With r2SCANh, of the electrons alone, at long wavelengths, we obtain for BeZnSi$_{2}$As$_{4}$ (I$\bar{4}$, no. 82) a birefringence Δn of 0.030 and a refr. index of 3.116.
Calculations on ScIr$_{3}$B$_{2}$ (P6/mmm, no. 191) with r2SCAN meta-GGA yield an intermediate-to-maximum principal plasma frequency ratio of 1, a total solar absorptance of a smooth, flat surface of 51 %, a luminous transmittance in daylight (10 nm film) of 27 %, a −ε′/ε″ (633 nm) of 0.00, a spectral reflectance at 633 nm of 46 % and a polarised reflectance contrast ΔR at 633 nm of 6 points.
With r2SCAN meta-GGA, we obtain for Cd$_{2}$GeSiAs$_{4}$ (I$\bar{4}$, no. 82) an E$_{form}$ of -0.18 eV per atom.
With HSE06 hybrid DFT, we obtain for calcite-type AlBO$_{3}$ (R$\bar{3}$c, no. 167) a calculated minimum direct energy gap of 8.09 eV, a ρ of 3.61 g/cm^3 and a formation energy with respect to competing phases of 26 meV/atom.
With Boltzmann equation in the hybrid HSE06, we obtain for GeV$_{2}$O$_{6}$ (P$\bar{1}$, no. 2) (temperature: 300) (remark: without scattering by spins) a direction-averaged lattice thermal conductivity κ$_{lat}$ at room temperature from the HSE06 phonon BTE of 12.77 W m-1 K-1, a HSE06 Boltzmann-transport lattice thermal conductivity κ$_{l}$ along the poorest-conducting direction at room temperature of 7.91 W m-1 K-1 and a κ$_{L}$ anisotropy (max/min) at room temperature from the HSE06 phonon BTE of 2.43.
Calculations on Ca$_{3}$Ni$_{4}$B$_{4}$N$_{3}$ (I4/mmm, no. 139) with r2SCAN meta-GGA yield a ρ of 4.69 g/cm^3, a formation energy with respect to competing phases of 16 meV/atom, an E$_{coh}$ per atom of 5.45 eV per atom and a Fermi-level density of states of 0.33 per eV per atom.
With r2SCAN meta-GGA, we obtain for Ag2B2SeS3 (C2) a ρ of 5.10 g/cm^3, a formation energy with respect to competing phases of 81 meV/atom and an E$_{coh}$ per atom of 3.95 eV per atom.
Calculations on ScIr$_{2}$B$_{2}$ (I4/mmm, no. 139) with r2SCAN meta-GGA yield a magnetic moment of 0.00 μB per atom.
Calculations on PbC$_{4}$O$_{4}$ (I4/mcm, no. 140) with r2SCAN+rVV10 yield a modulus of elasticity in shear of 25 GPa and a Young's modulus (Y) of 67 GPa.
Calculations on the (010) surface of Ti3AlO (Cmcm) with r2SCAN meta-GGA yield an E$_{vac}$ − E$_{F}$ of 3.59 eV.
With r2SCAN meta-GGA, we obtain for the (011) surface of Sc6Ni2N (P21/c) (no spin) an E$_{vac}$ − E$_{F}$ of 3.72 eV.
With r2SCAN meta-GGA, we obtain for the (11$\bar{1}$) surface of TaNbO$_{2}$N$_{2}$ (P2$_{1}$, no. 4) a surface energy of 1.40 J m-2.
With r2SCAN+U, we obtain for Y$_{2}$FeCrO$_{6}$ (P2$_{1}$/c, no. 14) a bulk elastic modulus of 200 GPa.
Calculations on Sn$_{4}$GeTe$_{4}$Se (R3m, no. 160) with r2SCAN+rVV10 yield a largest longitudinal-mode acousto-optic figure of merit of 46465.5 10⁻¹⁵ s³/kg, a largest Brillouin scattering figure of merit n⁷p²/ρv of 1.99834e+06 10⁻⁹ m² s/kg and a mean refractive index change per unit pressure of 592.00 10⁻³ per GPa.
With r2SCAN meta-GGA, we obtain for Li$_{2}$Cu$_{7}$Ga$_{3}$ (I4/mmm, no. 139) a lowest principal value of ρ$_{e}$-ph at room temperature from the r2SCAN functional of 6.42 micro-ohm cm, a ratio of the largest to the smallest principal resistivity calculated with r2SCAN of 1.35, a phonon contribution to the resistivity at 77 K (Ziman formula, r2SCAN meta-GGA) of 1.30 micro-ohm cm, a phonon-limited (1/ρ)(dρ/dT) at room temperature from r2SCAN of 0.356 % per K, a τ$_{Drude}$ (300 K, r2SCAN) of 10.9 fs and a Drude plasma frequency calculated with r2SCAN of 7.98 eV.
Calculations on Al$_{3}$BN$_{4}$ (Cm, no. 8) with Meep, on r2SCAN with the gap of HSE06 yield a zone efficiency of a planar lens at 365 nm of 66.3 %.
With r2SCAN meta-GGA, we obtain for the (103) surface of SrAg6Sn2 (P4/mmm) a surface energy of 0.73 J m-2.
With r2SCAN+rVV10, we obtain for the (011) surface of Cs2Rb2O (Pbam) (remark: perhaps lowered by a distortion) a surface energy of 0.09 J m-2.
With Boltzmann equation in the hybrid HSE06, we obtain for Bi2Si3O9 (P63/m) a wave-like tunneling fraction of κ$_{L}$ at room temperature from the Boltzmann transport equation with HSE06 of 10.36 %, a κ$_{L}$ anisotropy (max/min) at room temperature from the HSE06 phonon BTE of 1.17, a phonon thermal conductivity κ$_{ph}$ at room temperature in the direction of poorest heat conduction, calculated with HSE06 of 2.38 W m-1 K-1, an average phonon linewidth-to-frequency ratio at room temperature from the Boltzmann transport equation with HSE06 of 1.97 % and a direction-averaged lattice thermal conductivity κ$_{lat}$ at room temperature from the HSE06 phonon BTE of 2.66 W m-1 K-1.
With r2SCAN meta-GGA, we obtain for Ca$_{2}$AsI (R$\bar{3}$m, no. 166) a lattice thermal conductivity along the most conductive direction at room temperature (BTE, r2SCAN) of 2.57 W m-1 K-1 and a κ$_{L}$(isotopically pure)/κ$_{L}$(natural) − 1 (r2SCAN, 300 K) of 0.47 %.
With a photodiode's simulation (drift-diffusion, with HSE06's gap and AMSET on r2SCAN's bands), we obtain for GeO$_{2}$ (Fdd2, no. 43) a bandwidth-efficiency product of 0.00 GHz.
Calculations on ScSb$_{3}$Te$_{6}$ (R$\bar{3}$m, no. 166) (temperature: 900, bands: hse06, doping: 19) with r2SCAN's bands fitted to HSE06's (with spin-orbit coupling) yield a band gap (+) or band overlap (−) of the band structure used, in HSE06 with SOC of 0.87 eV.
With r2SCAN meta-GGA, we obtain for the (120) surface of BaW$_{2}$O$_{6}$ (Cmcm, no. 63) an E$_{vac}$ − E$_{F}$ of 2.81 eV.
Calculations on Sb$_{4}$S$_{3}$ (Pnma, no. 62) with r2SCAN+D4 yield a highest zone-centre vibrational wavenumber excluding the longitudinal-optical (LO) shift of 345 1/cm, a relative contribution of the strongest band to the total infrared intensity of 22 %, a band strength A of the most intense infrared absorption of 230 km/mol per formula unit and a total IR intensity per unit volume of 4.75 km/mol per Å³.